crystal; symmetry; functional; result
NiGe2 (nickel digermanide); Fm-3m; r2SCAN meta-GGA; "N_3d(E_F) of Ni in states/(eV·Ni atom) 0.39; N_4s(E_F) of Ge in states/(eV·Ge atom) 0.094; N_4p(E_F) of Ge in states/(eV·Ge atom) 0.19"
Y3Ga4Ge2; C2/m; r2SCAN meta-GGA; "elastic stiffness C44 48.3 GPa; elastic stiffness C55 43.5 GPa; elastic stiffness C66 79.8 GPa; elastic stiffness C15 -17.8 GPa; elastic stiffness C25 -6.5 GPa; elastic stiffness C35 -28.3 GPa"
Rb2AgBiCl6 (rubidium silver bismuth chloride); I4/m; r2SCAN+rVV10; "ΔE_hull 12 meV/atom; cohesion energy 3.12 eV per atom; mass per unit volume 3.96 g/cm^3; formation energy per atom including spin-orbit coupling -1.555 eV per atom"
Zr6MnIn2; P-62m; r2SCAN meta-GGA; "elastic stiffness C11 143 GPa; elastic stiffness C12 62.8 GPa; elastic stiffness C13 65.2 GPa; elastic stiffness C33 124 GPa; elastic stiffness C44 50.7 GPa"
LaCoO3 (lanthanum cobaltite); C2/c; r2SCAN+U shifted to the HSE06 gap; "threshold energy for direct absorption of 1 per micrometer 4.06 eV; calculated onset–gap separation (E_onset − E_gap) 0.42 eV; threshold energy for direct absorption of 10 per micrometer 4.40 eV; direct-transition absorption coefficient α(589 nm) 0.00 per μm; photovoltaic efficiency limit of a 0.5 μm film from direct optical transitions 0.0 %"
Mn6ZnGe6; P6/mmm; r2SCAN meta-GGA; "mean Bader effective charge Q_B of Mn 0.35 e; mean Bader effective charge Q_B of Zn 0.36 e; mean Bader effective charge Q_B of Ge -0.41 e"
Rb2U2VSe6; C2/m; r2SCAN+rVV10; "mean Bader effective charge Q_B of Rb 0.81 e; mean Bader effective charge Q_B of U 1.93 e; mean Bader effective charge Q_B of V 1.30 e; mean Bader effective charge Q_B of Se -1.13 e"
TmFe6Ga6; Immm; r2SCAN meta-GGA; "elastic stiffness C44 51.0 GPa; elastic stiffness C55 78.8 GPa; elastic stiffness C66 56.9 GPa"
Sc5Ni2Au; I4/mcm; r2SCAN meta-GGA; DOS(E_F) 0.91 per eV per atom
NbSe2IBr; P-1; r2SCAN+rVV10 shifted to the HSE06 gap; "refractive index in the long-wavelength limit 2.66; ε_∞ 7.06; optical constant n at 589 nm 2.94; Δn(λ → ∞) 0.266; birefringence Δn at 589 nm 0.389; threshold energy for direct absorption of 1 per micrometer 2.03 eV"
Ba5Re3O15(NO3); P6_3cm; r2SCAN shifted to the HSE06 gap; "refractive index in the long-wavelength limit 1.98; ε_∞ 3.90; optical constant n at 589 nm 2.03; Δn(λ → ∞) 0.098; birefringence Δn at 589 nm 0.112; Abbe number (ν_d) 26"
HfCoIrGa; F-43m; r2SCAN meta-GGA; "450 nm reflectance 47 %; 550 nm reflectance 42 %; 633 nm reflectance 40 %; 650 nm reflectance 41 %"